Simulation summary

compound & space group & measured & theory & remark & E_form [eV per atom] \\
\hline
rhombohedral F₆FeIn & R3̄, #148 & - & DFT-LDA & not the ground state; doubtful: it includes the strain energy of another functional's geometry & -2.44 \\
trigonal MgS₄Se₂Zn₅ & P3m1, #156 & - & MACE-MPA-0+D3(BJ) (machine-learned potential) & - & -0.87 \\
PbMgSeTe & R3m & - & PET-MAD-S 1.6 (machine-learned potential) & - & -0.88 \\
monoclinic Cl₄La₄S₃Se & Pm, #6 & - & DFT-LDA & doubtful: it includes the strain energy of another functional's geometry & -2.43 \\
rhombohedral B₂CdGeO₆ & R3̄, #148 & - & SevenNet-0 (machine-learned potential) & - & -1.98 \\
Ga6NP4As & P3m1 & - & HSE & - & -0.35 \\
orthorhombic GaYZn₂ & Amm2, #38 & - & PET-OMat-S (machine-learned potential) & - & -0.45 \\
MgSc2Hf & P4/mmm & - & SCAN & - & -0.03 \\
AuCd-type NbPt & - & - & RPA@r²SCAN & - & -0.69 \\
orthorhombic PdPtRuW & Pmmm, #47 & - & HSE & - & -0.07 \\
monoclinic CaO₇Ti₂Zr & C2, #5 & CaO7Ti2Zr (zirconolite, C2/c): formation enthalpy = -3.4992 eV/atom (298.15 K, oxide melt solution calorimetry) & r²SCAN & - & -3.45 \\
trigonal C₆HfNbTa₄ & P3m1, #156 & - & PET-MAD-S 1.6 (machine-learned potential) & - & -0.80 \\